DFT results

When monoclinic HfSeTe in Cm, No. 8 is calculated with r2SCAN+D3(BJ), the lattice parameter along the a axis is 33.45 angstrom, the length of lattice vector b is 3.861 angstrom and the c lattice constant is 6.570 angstrom.
When the (010) surface of ScBiS2 in C2/c (7.3 Å film) is calculated with r²SCAN, the mean nearest-neighbor separation is 2.548 angstrom, the film thickness measured between the outermost atomic centers is 5.736 angstrom and the minimum nearest-neighbour distance is 2.428 angstrom.
When a neutral missing arsenic atom (VAs) in triclinic La6P3As2Bi in P-1, No. 2 (simulation box of 36 atoms) is calculated with LDA, the calculated energy separation between the highest filled and lowest empty states is 0.000 eV.
When trigonal ordered BaAl0.75In0.25SnH in P3m1, No. 156 is calculated with r²SCAN, the heat of formation is -0.61 eV per atom.
We ran MACE-MPA-0 (machine-learned potential) on O substituting for N (site 2 of 6) in In2AlN3 in P3m1 (1 in 18) and found that its substitution energy is -2.77 eV.
When monoclinic ordered PbS0.25Se0.75 in C2/m, No. 12 is calculated with PET-MAD-S 1.6 (machine-learned potential), the lowest q = 0 optical phonon frequency ν_opt (minus sign if imaginary) is 37.29 cm^-1.
When orthorhombic Sn2SeSC2N2F2 in Pmn21, No. 31 is calculated with r2SCAN+rVV10, the heat of formation is -0.65 eV per atom.
When triclinic ordered Mo0.5W2.5FeS4 in P1, No. 1 is calculated with GGA-PBEsol, the heat of formation is -0.48 eV per atom.
When Zn5SSe2Te2 in I-4m2 is calculated with LDA, the hole effective mass (harmonic mean over directions) is 0.220 m_e.
When a bismuth substitutional on magnesium (BiMg) in rhombohedral MgSc2MoO6 in R3, No. 146 (site fraction 1/4) is calculated with r²SCAN, the lattice parameter along the a axis is 5.333 angstrom, the c lattice constant is 14.26 angstrom, the ⟨d_NN⟩ (dopant site, 6-fold coordination) is 2.326 angstrom and the relative change in mean atomic volume is 3.695 %.
We ran r²SCAN on a neutral hafnium antisite on the titanium site (HfTi) in monoclinic ordered Hf0.5Ti0.5MoN2 in C2/m, No. 12 (simulation box of 32 atoms) and found that its avg. 1NN radial relaxation around the defect (+ outward, − inward) is 0.044 angstrom and its maximum host-atom displacement Δr_max is 0.053 angstrom.
We ran LDA on a neutral Pd vacancy (site 5 of 5) in ZrTiPd14 in P4/mmm (32-atom cell) and found that its average DOS within approximately ±0.4 eV of the Fermi level is 0.953 states/eV per atom.
When a gallium substitutional on germanium (GaGe) (site 3 of 4) in a sheet of ordered GeS0.25Se0.75 (site fraction 1/16) is calculated with HISS, the calculated largest energy gap near the Fermi level is 0.579 eV and the maximum local spin moment is 0.263 μ_B.
When Ti2AlC MAX phase in P63/mmc, No. 194 is calculated with MS2, the average DOS within approximately ±0.4 eV of the Fermi level is 0.388 states/eV per atom.
When orthorhombic Zr2RuPtGe2 in Pmc21, No. 26 is calculated with PET-OMat-S (machine-learned potential), the transverse acoustic velocity v_T in polycrystalline form is 2.691 km/s and the θ_D^el is 347.1 K.
When tetragonal indium monobismuthide in P4/nmm, No. 129 is calculated with GGA-PBEsol, the average DOS within approximately ±0.2 eV of the Fermi level is 0.269 states/eV per atom and the Fermi velocity averaged over the Fermi surface is 6.648 10⁵ m/s.
We ran HSE03 on a free-standing 2D crystal of monoclinic Zr2TiS4Se2 in Cm, No. 8 (2-layer stack) and found that its calculated band gap is 0.96 eV.
When rhombohedral Mg2Cu3Ge in R-3m, No. 166 is calculated with GGA-PBEsol, the average DOS within approximately ±0.4 eV of the Fermi level is 0.266 states/eV per atom.
When the (001) surface of monoclinic Ir2In5 in C2/c, No. 15 (t_film = 11.4 Å) is calculated with LDA, the average DOS within approximately ±0.2 eV of the Fermi level is 0.388 states/eV per atom.
We ran SevenNet-0 (machine-learned potential) on tetragonal MnAg3S4 in I-42m, No. 121 (remark: without LO-TO splitting) and found that its highest phonon wavenumber at q = 0 (without LO–TO splitting) is 316 cm^-1.
When the (11-20) surface of Ti3TaIn2C2 in P3m1 (4.7 Å film) is calculated with r²SCAN, the average DOS within approximately ±0.2 eV of the Fermi level is 0.671 states/eV per atom.
We ran r²SCAN on a neutral Ar interstitial in Ba3Ga2Si2 in Immm (35-atom cell) and found that its maximum host-atom displacement Δr_max is 0.284 angstrom.
When monoclinic ordered Cd0.8Hg0.2S0.4Te0.2Se0.4 in Cm, No. 8 is calculated with r²SCAN, the heat of formation is -0.60 eV per atom.
When the (010) surface of La3Co2Ge4 in C2/m (4.2 Å film) is calculated with r²SCAN (remark: doubtful: it includes the strain energy of another functional's geometry), the γ_surf is 1.14 J/m².